DFT results

Formula, Symmetry, Theory, Remark, Formation energy from the elements [eV per atom], experiment
Ga3B2As4Sb, Imm2, HSE, -, -0.08, -
Sc₂Ti₂BiSb, I4mm, GGA-PBEsol, -, -0.61, -
Mg₃Pt₂ZnGa₃, P6̄2m, GGA-PBEsol, -, -0.52, -
ZrRuNiZn, Pmmm, HSE, doubtful: it includes the strain energy of another functional's geometry, -0.48, -
Ir4Pd2In5Ga, I4/mmm, PET-OMAD-S (machine-learned potential), -, -0.25, -
CsRbK2Br4, P2/m, r²SCAN, -, -2.08, -
MoNi₅, P6̄2m, HSE, -, 0.16, -
TlMgGaCl₆, P312, LDA, -, -1.49, -
Ga₅P₂As₂Sb, R3m, PET-OMAD-S (machine-learned potential), -, -0.27, -
MnAgAu2S4, I-42m, LDA, doubtful: it includes the strain energy of another functional's geometry, -0.14, -
Ba₂ZrMnO₆, Fm3̄m, r²SCAN, not the ground state, -3.09, -
GeSbTe₃, R3̄, HSE06+D3(BJ), -, -0.09, -
HfTiSe₂Te₂, P2/m, r2SCAN+D3(BJ), -, -1.15, -
MgCd₄S₂Te₃, R3m, r²SCAN, -, -0.74, -
SnWSe₂Te₂, P3m1, LDA, doubtful: it includes the strain energy of another functional's geometry, -0.12, -
Co2STe, P-4m2, GGA-PBEsol, -, -0.23, -
Cu2GaAlO4, P-3m1, r²SCAN, -, -1.93, -
Cu₂Au₇, P3̄1m, LDA, -, 0.01, -
NbMo₃S₈, R3m, r2SCAN+D3(BJ), -, -1.12, -
FePt2Cu, P4/mmm, RPA@PBEsol, doubtful: it includes the strain energy of another functional's geometry, -0.28, -
Sr₂Ru₄Ge₂AsP, Amm2, MACE-MPA-0 (machine-learned potential), -, -0.66, -
alpha-LiAlO₂, R3̄m, r2SCAN+D4, -, -3.08, LiAlO2 (phase not stated): formation enthalpy -1188.7 kJ/mol (298 K)
Fe₂GaB₂, Cmmm, GGA-PBEsol, -, -0.31, -
TiIrCoGe, I4̄m2, r²SCAN, -, -0.54, -
HgCd₂SSe₂, P3m1, r2SCAN+D3(BJ)+SOC, -, -0.61, -
Pt4Al3GaGe4, P-43m, r²SCAN, -, -0.64, -
Ca₃SeC₃, Cmmm, GGA-PBEsol, -, -0.56, -
211 MAX phase Ta₂AlC, -, r²SCAN, -, -0.62, -
Ti3W3Au2, R32, PET-MAD-S 1.6 (machine-learned potential), -, -0.10, -
gamma-Y₂Si₂O₇, -, SevenNet-0 (machine-learned potential), -, -3.26, -
Y₂CN₂O₂, P3̄m1, r²SCAN, -, -2.43, -
Ti3V2WRh3Ga3, Imm2, r²SCAN, -, -0.54, -